{"compound": "Tl2InAlP4", "space_group": "I-4", "method": "HSE", "theoretical energy band gap [eV]": 1.05}
{"compound": "B4Gd2MgO10", "space_group": "P2_1/c, No. 14", "method": "HSE", "theoretical energy band gap [eV]": 6.77}